Calculated properties

r2SCAN+SOC gives a neutral C interstitial (C(i)) in hexagonal Cu2MgSr (space group P63/mmc) (relative to the pure elements, supercell of 32 atoms) a defect formation energy of 1.57 eV. rMS-RPBEl predicts that a neutral Xe interstitial (Xe(i)) in tetragonal germanium disulfide (space group I-42d) (Ge-rich limit, 30-atom supercell) (remark: doubtful: it includes the strain energy of another functional's geometry) has a defect formation energy of 4.55 eV. DFT (PBEsol) gives a neutral Zr vacancy (site 1 of 2) in Hf4Zr3N7 (space group C2/m) (42-atom cell, from the pure elements) a defect formation energy of 2.97 eV. r2SCAN-L predicts that neutral Ta on the vanadium site (Ta(V)) in rhombohedral MoV3Ta2 (space group R-3m) (relative to the pure elements, supercell of 24 atoms) (remark: doubtful: it includes the strain energy of another functional's geometry) has a defect formation energy of 0.63 eV. r2SCAN meta-GGA predicts that a neutral K vacancy in CsK2YbP2O8 (space group P-3m1) (28-atom cell, from the pure elements) (remark: doubtful: the result may have an error that comes from the set-up or the analysis) has a defect formation energy of 4.96 eV. optB88-vdW gives a neutral B interstitial in HfCuAl5 (space group P4/mmm) (28-atom cell, from the pure elements) (remark: doubtful: it includes the strain energy of another functional's geometry) a defect formation energy of 1.12 eV. HSE06 hybrid DFT gives a neutral Y-site vacancy (V(Y)) (next to 4 Se and 2 Te) in orthorhombic AgYSeTe (space group Cmm2) (relative to the pure elements, supercell of 32 atoms) (remark: doubtful: it includes the strain energy of another functional's geometry) a defect formation energy of 7.71 eV. HSE06+D3(BJ) predicts that a neutral Ta-on-Sn antisite in TaSn2S4Se2 (space group C2/m) (27-atom cell, from the pure elements) (remark: doubtful: it includes the strain energy of another functional's geometry) has a defect formation energy of -1.22 eV. vdW-DF2 predicts that a neutral Y-site vacancy (V(Y)) in tetragonal Ga4YLa3 (space group P4/mmm) (relative to the pure elements, supercell of 32 atoms) (remark: doubtful: it includes the strain energy of another functional's geometry) has a defect formation energy of 1.78 eV. PET-OMat-S (machine-learned potential) predicts that a neutral La-site vacancy (V(La)) in tetragonal CoLaMg2Ba (space group P4/mmm) (relative to the pure elements, supercell of 30 atoms) has a defect formation energy of 1.75 eV. DFT-LDA predicts that a neutral P-on-Ga antisite in GaPO2S2 (space group P1) (36-atom cell, from the pure elements) (remark: doubtful: it includes the strain energy of another functional's geometry) has a defect formation energy of 2.63 eV. PET-OMAD-S (machine-learned potential) gives a neutral In-site vacancy (V(In)) (9-fold site) in tetragonal In5Pt (space group I4/mcm) (Pt-rich limit, 24-atom supercell) a defect formation energy of 0.19 eV. HSE06 hybrid DFT predicts that a neutral He interstitial in HgTl2SnI4 (space group C2/m) (24-atom cell, from the pure elements) (remark: doubtful: it includes the strain energy of another functional's geometry) has a defect formation energy of 0.41 eV. rev-vdW-DF2 gives neutral Ti on the vanadium site (Ti(V)) in tetragonal Al2VTi (space group I4/mmm) (relative to the pure elements, supercell of 36 atoms) (remark: doubtful: it includes the strain energy of another functional's geometry) a defect formation energy of -0.34 eV. DFT (PBEsol) gives a neutral Rh-on-Pd antisite in RuRh6Pd (space group P4/mmm) (32-atom cell, from the pure elements) a defect formation energy of -0.15 eV. HSE06 hybrid DFT predicts that a neutral C interstitial (C(i)) in rhombohedral BiSc2Te (space group R3m) (relative to the pure elements, supercell of 28 atoms) (remark: doubtful: it includes the strain energy of another functional's geometry) has a defect formation energy of 1.44 eV. SevenNet-0+D3(BJ) (machine-learned potential) predicts that a neutral O-site vacancy (V(O)) (next to 2 Mg, 1 Sn and 1 Zn) in orthorhombic ordered Mg1.5Zn0.5SnO4 (space group Imm2) (relative to the pure elements, supercell of 28 atoms) has a defect formation energy of 4.92 eV. DFT (PBEsol) predicts that neutral Ta on the Hf site (Ta(Hf)) (site 1 of 2) in rhombohedral TaHf4C5 (space group R-3m) (relative to the pure elements, supercell of 30 atoms) (remark: doubtful) has a defect formation energy of 0.48 eV. DFT-LDA gives a neutral Cl-site vacancy (v(Cl)) in trigonal VCl3 (vanadium(III) chloride) (space group P-31m) (V-rich limit, 24-atom supercell) (remark: doubtful: it includes the strain energy of another functional's geometry) a defect formation energy of 1.01 eV. DFT (PBEsol) gives a neutral Al vacancy (site 2 of 3) in Ba2MgGa3Al4 (space group P-4m2) (30-atom cell, from the pure elements) a defect formation energy of 1.08 eV. DFT (PBEsol) gives a neutral Ge vacancy in La3In4Ge (space group I4/mcm) (32-atom cell, from the pure elements) a defect formation energy of 1.41 eV. PBEsol+SOC predicts that neutral Bi on the Sn site (Bi(Sn)) in cubic BiSnCu (space group F-43m) (relative to the pure elements, supercell of 24 atoms) (remark: doubtful: it includes the strain energy of another functional's geometry) has a defect formation energy of 0.30 eV. DFT (PBEsol) gives neutral Ti on the Ba site (Ti(Ba)) in tetragonal RuTiBa2O6 (space group I4/mmm) (relative to the pure elements, supercell of 30 atoms) a defect formation energy of 1.67 eV. DFT (PBEsol) gives the neutral Pd self-interstitial (Pd(i)) in monoclinic PdPtTeSe3 (space group Pc) (relative to the pure elements, supercell of 24 atoms) a defect formation energy of 0.33 eV. r2SCAN meta-GGA gives a neutral Mo-site vacancy (v(Mo)) in hexagonal MoV2B6 (space group P6/mmm) (relative to the pure elements, supercell of 54 atoms) a defect formation energy of 0.33 eV. vdW-DF3-opt1 predicts that a neutral S-site vacancy (V(S)) (next to 2 Ca and 4 Pb) in tetragonal Pb4CaS5 (space group I4/m) (relative to the pure elements, supercell of 40 atoms) (remark: doubtful: it includes the strain energy of another functional's geometry) has a defect formation energy of 3.12 eV. MS1 gives the neutral Sb self-interstitial (Sb(i)) in orthorhombic ordered In0.75Al0.25P0.5Sb0.5 (space group Fmm2) (relative to the pure elements, supercell of 32 atoms) (remark: doubtful: it includes the strain energy of another functional's geometry) a defect formation energy of 2.93 eV. r2SCAN+D3(BJ)-ATM predicts that a neutral Te-site vacancy (V(Te)) (next to 2 Ti and 1 Zr) in monoclinic ordered Zr0.5Ti0.5Te2 (space group P2/m) (relative to the pure elements, supercell of 24 atoms) has a defect formation energy of 2.10 eV. MACE-MPA-0 (machine-learned potential) predicts that a neutral Si-site vacancy (V(Si)) (next to 2 C) in monoclinic GeSiC (space group Cm) (relative to the pure elements, supercell of 36 atoms) (remark: doubtful: it relaxed to a cell whose proportions differ from the given one's by over 8%) has a defect formation energy of 1.75 eV. r2SCAN meta-GGA gives a neutral Ga-site vacancy (V(Ga)) (next to 4 P) in monoclinic Al3Ga3P4As2 (space group Pm) (relative to the pure elements, supercell of 24 atoms) a defect formation energy of 4.75 eV. MACE-MPA-0 (machine-learned potential) gives a neutral Ag vacancy (site 1 of 2) in RbAgBr3 (space group I4/m) (30-atom cell, from the pure elements) a defect formation energy of 1.42 eV. DFT (PBEsol) gives neutral Ga on the Eu site (Ga(Eu)) in tetragonal Ga4Eu (space group I4/mmm) (Ga-rich limit, 25-atom supercell) a defect formation energy of 0.47 eV.